Calculated properties

## (111) surface of silicon with every outermost atom terminated by a single fluorine atom, etch step (*Si)3SiF + H2O(g) → (*Si)3Si(OH) + HF(g) (H2O replacing F), simulation cell of 1.15 nm²
HSE06-D3(BJ)//r2SCAN+rVV10 with a CCSD(T) cluster correction results
remark: r2SCAN+rVV10 missed its lab check on barriers
energy barrier from the adsorbed reactants to the transition state: 1.11 eV
ΔE‡ measured from the separated reactants: 0.93 eV
Ea,rev (from adsorbed products): 0.82 eV
effective activation energy Ea,eff (largest rise from any state to any subsequent state, desorption included): 1.11 eV

## amorphous SiO2 with 4.1×10¹⁴ OH/cm², reaction O-H* + HfCp2Cl2 → O-Hf(C5H5)Cl2* + CpH (HfCp2Cl2 = dichlorobis(cyclopentadienyl)hafnium), A = 1.45 nm² per cell
rev-vdW-DF2//r2SCAN+rVV10 results
remark: r2SCAN+rVV10 missed its lab check on barriers; a higher saddle may lie on the way; one patch of a glass that a learned potential made; the adsorbed and transition states count from slightly different forms of the surface; the slab has a lower form
Ea from the adsorbed state: 1.43 eV